DFT results

Within harmonic transition-state theory on r2SCAN+rVV10//rev-vdW-DF2, the reaction MoCp(CO)(NO)* → MoCp(NO)* + CO* on Mo(111) (remark: the same calculation in rev-vdW-DF2 missed its lab check on barriers; a reactant or product has no intact minimum; further bonds break past the saddle) is found to have a log10 of the forward rate constant in s⁻¹ at 200 °C of 12.9, a log10 of the forward rate constant in s⁻¹ at 300 °C of 12.8 and a log10 of the forward rate constant in s⁻¹ at 400 °C of 12.7.